DFT results

| compound | case | theory | remark | initial-state Ga 1s binding-energy shift (relative to its element's mean in the defect-free film) [eV] | initial-state Ga 1s binding-energy shift (relative to the same atom without the defect) [eV] |
|---|---|---|---|---|---|
| InGaZnO₄ (amorphous, quench rate = 270 K/ps) | Ga atom (bonded to 5 O; 3.59 Å from the defect) at interstitial H (charge -1; as H on metal; nearest metals Zn at 1.6 Å, In at 1.9 Å, Zn at 2.9 Å, In at 3.1 Å and Ga at 3.2 Å) | r2SCAN meta-GGA | not checked against measurements; a learned potential made the glass; usually not the lowest form at this charge; without the cell's charged background, about 0.2 eV higher per unit of positive charge; with the core hole its sign may differ | -0.34 | -0.01 |